tetragonal Co₄GeMn₃ [No. 123] | PBEsol | N(E) within ~0.2 eV of EF 0.613 states/eV per atom | spin polarisation near the Fermi level 89.51 % | largest atomic spin magnetic moment 2.892 μ_B
In4Bi3Sb [I4mm] | HISS (remark: doubtful: it relaxed to a cell whose proportions differ from the given one's by over 8%) | N(E) within ~0.2 eV of EF 0.200 states/eV per atom
tetragonal AuSn₃Sr [No. 107] | r2SCAN | N(E) within ~0.2 eV of EF 0.262 states/eV per atom
trigonal Co₃SiTi₂ [No. 164] | LDA | N(E) within ~0.2 eV of EF 1.142 states/eV per atom | spin polarisation near the Fermi level -5.91 % | largest atomic spin magnetic moment 0.411 μ_B
Ti2HfMoC4 [C2/m] | optB86b-vdW | N(E) within ~0.2 eV of EF 0.340 states/eV per atom
cubic F₆LuV [No. 225] | r2SCAN (remark: doubtful: the average over energy may be far from the value at the Fermi level itself, and can even change the other way) | N(E) within ~0.2 eV of EF 0.940 states/eV per atom
tetragonal Ru₅Si₄W [No. 123] | r2SCAN (remark: doubtful) | N(E) within ~0.2 eV of EF 0.216 states/eV per atom
tetragonal HfNiRuV [No. 99] | PBEsol+SOC | N(E) within ~0.2 eV of EF 1.099 states/eV per atom
MnOs4Co2Pd [I4/mmm] | PBEsol | N(E) within ~0.2 eV of EF 1.246 states/eV per atom | spin polarisation near the Fermi level -22.87 % | largest atomic spin magnetic moment 2.472 μ_B
Zr2S3Se [Fmm2], at 12 GPa | optB86b-vdW | N(E) within ~0.2 eV of EF 0.424 states/eV per atom
cubic Au₂Li [No. 227] | PBEsol | N(E) within ~0.2 eV of EF 0.255 states/eV per atom
orthorhombic Fe₃MnNiPt [No. 25] | PBEsol (remark: doubtful) | N(E) within ~0.2 eV of EF 0.943 states/eV per atom | spin polarisation near the Fermi level -14.37 % | largest atomic spin magnetic moment 2.590 μ_B | magnetocrystalline anisotropy energy (MAE, easy axis positive) 0.030 meV per atom | magnetocrystalline anisotropy constant K (K > 0 for an easy axis) 0.411 MJ/m³ | mL (most magnetic element) 0.058 μ_B